Fe2CoPt3 in Cmmm, (010) surface, 5.7 Å film
functional: EAM (force field)
surface energy: 2.61 J/m2

GeZr2 in P-62m, (10-10)-oriented surface, d_slab = 6.4 Å
functional: PBEsol
surface energy: 2.12 J/m2

NbTa3V in C2/m, (010)-oriented surface, d_slab = 4.5 Å
functional: HSE06
remark: doubtful: it includes the strain energy of another functional's geometry
surface energy: 2.48 J/m2

B2CoFe2Pt in Fmm2, (110)-oriented surface, d_slab = 5.5 Å
functional: r²SCAN
surface energy: 2.16 J/m2

D022 Pd3V in I4/mmm, (100)-oriented surface, d_slab = 3.8 Å
functional: PBEsol+SOC
remark: not the ground state
surface energy: 2.09 J/m2

Ir8Pd in I4/mmm, (001)-oriented surface, d_slab = 5.7 Å
functional: r²SCAN
surface energy: 2.94 J/m2

Pt5Ru in P4/mmm, (110)-oriented surface, d_slab = 7.7 Å
functional: SevenNet-l3i5 (machine-learned potential)
surface energy: 1.75 J/m2

FeCoPt4Ni2 in I4/mmm, (100) surface, 7.6 Å film
functional: r²SCAN
remark: doubtful: it includes the strain energy of another functional's geometry
surface energy: 2.29 J/m2

InPtRhSc in I-4m2, (100)-oriented surface, d_slab = 8.5 Å
functional: r2SCAN+D3(BJ)-ATM
remark: doubtful: it includes the strain energy of another functional's geometry
surface energy: 1.77 J/m2

CuPt4 in I4/m, (101)-oriented surface, d_slab = 9.8 Å
functional: r2SCAN+rVV10
surface energy: 2.66 J/m2

Ag3Au4La2 in Fmmm, (001)-oriented surface, d_slab = 21.7 Å
functional: MACE-MPA-0 (machine-learned potential)
surface energy: 0.70 J/m2

Ag4Sc5Zn in P4/mmm, (110)-oriented surface, d_slab = 7.2 Å
functional: HISS
remark: doubtful: it includes the strain energy of another functional's geometry
surface energy: 1.34 J/m2

Sc4GaC2Bi in P-6m2, (11-20) surface, 5.0 Å film
functional: r²SCAN
surface energy: 1.50 J/m2

Al3Co2 in R-3m, (10-11)-oriented surface, d_slab = 4.7 Å
functional: HSE06
remark: doubtful: it includes the strain energy of another functional's geometry
surface energy: 1.31 J/m2

ScAu2Si in Cmcm, (001) surface, 10.4 Å film
functional: HSE06
remark: doubtful: it includes the strain energy of another functional's geometry
surface energy: 1.57 J/m2

BeNaP in P4/nmm, (100)-oriented surface, d_slab = 5.6 Å
functional: WC
remark: doubtful: it includes the strain energy of another functional's geometry
surface energy: 0.68 J/m2

CuCrS2 in R3m, (11-20) surface, 3.5 Å film
functional: PBEsol
surface energy: 0.56 J/m2

Al5Rh4Ru in P4/mmm, (101)-oriented surface, d_slab = 8.7 Å
functional: HSE06
remark: doubtful: it includes the strain energy of another functional's geometry
surface energy: 2.93 J/m2

CoCuInBi in Pmc21, (010) surface, 5.5 Å film
functional: vdW-DF2
remark: doubtful: it includes the strain energy of another functional's geometry
surface energy: 0.09 J/m2

CuGe2MnSr in I-4m2, (100)-oriented surface, d_slab = 8.4 Å
functional: HISS
remark: doubtful: it includes the strain energy of another functional's geometry
surface energy: 1.16 J/m2

ScBi3Se6 in P21/m, (010) surface, 4.0 Å film
functional: HSE06
remark: doubtful: it includes the strain energy of another functional's geometry
surface energy: 0.16 J/m2

GaHf5 in Cmmm, (010)-oriented surface, d_slab = 19.6 Å
functional: PBEsol
surface energy: 2.06 J/m2

ordered Ga0.2Al0.8N in I-4, (100)-oriented surface, d_slab = 3.5 Å
functional: PBEsol
surface energy: 3.49 J/m2

Ir2SnSr2 in C2/c, (010)-oriented surface, d_slab = 9.1 Å
functional: r2SCAN+SOC
remark: doubtful: it includes the strain energy of another functional's geometry
surface energy: 1.05 J/m2